Simulation summary

Crystal, Symmetry, Case, Functional, Remark, ω_max(Γ) [cm-1]
hexagonal Pd₂Ge, -, under biaxial strain of +2% in the (0001) plane, r2SCAN, without LO-TO splitting, 222
manganese metagermanate, Pmma, -, rVV10, not the ground state; without LO-TO splitting, 625
Zn2PBr, I-42d, -, r²SCAN+D3(BJ)-ATM, without LO-TO splitting, 417
InBi, P4/nmm, +2.4% biaxial strain in the (001) plane, rev-vdW-DF2, without LO-TO splitting, 104
cadmium hafnate, Cmcm, in the CaHfO₃ lattice, r2SCAN, without LO-TO splitting, 694
half-Heusler ZrRuTe, -, -, r2SCAN, without LO-TO splitting, 210
Mg₂SeTe, P4/mmm, shear strain of +3.38% between the [100] and [001] directions, r2SCAN, without LO-TO splitting, 242
niobium trialuminide, Pm-3m, -, PET-OMAD-S (machine-learned potential), without LO-TO splitting, 321